Computed values

Formula, Symmetry, System, Theory, Remark, Result
Zn₂SiSe₄, "I-4, #82", (103) slab, DFT (r2SCAN), may be polar, specific surface energy 0.5 J/m2
sodium silicide, "C2/c, #15", (100) slab, DFT (r2SCAN), -, specific surface energy 0.3 J/m2
thorium germanate, "I4₁/a, #88", -, hybrid DFT (HSE06), -, calculated minimum vertical gap between the valence and conduction bands 6.08 eV
Ba2YInTe5, Cmc21, -, r2SCAN+rVV10, -, shear modulus G 18 GPa; Young's modulus E 46 GPa